DFT results

[PET-OMat-S (machine-learned potential)] V2AlZn2 (P1) (remark: doubtful: the cell and its end members may not have kept one structure): enthalpy of mixing ΔH_mix from the C2/m end members V2Al3 and V2Zn3 = 18.32 meV/atom
[WC] SnSi5 (I-4m2): c33 = 131.8 GPa, c44 = 60.73 GPa, polycrystalline Poisson's ratio ν (Hill average) = 0.238, Vickers hardness HV from an empirical formula = 7.727 GPa, longitudinal sound velocity vl (polycrystalline) = 6.826 km s⁻¹, aggregate shear-wave velocity VS = 4.001 km s⁻¹
[HSE06] Ti6SeO5 (P-62m): bulk modulus B = 223 GPa
[LDA] NbNiSi (I4/mmm): density of states within about 0.2 eV of the Fermi energy = 0.662 states/eV per atom
[HSE06] Ag6AsPS8 (Pm): min. S–1NN distance = 2.048 angstrom, longest center-to-vertex distance in the S coordination polyhedron = 2.596 angstrom
[DD-RSH-CAM] CsRb2InI6 (R3): calculated minimum direct band gap = 4.372 eV
[PET-MAD-S 1.6+D3(BJ) (machine-learned potential)] Fr3HBrCl (C2/m): bulk modulus B = 12 GPa
[r2SCAN] Pt3Al (Pm-3m): average volume per atom = 14.7 Å3/atom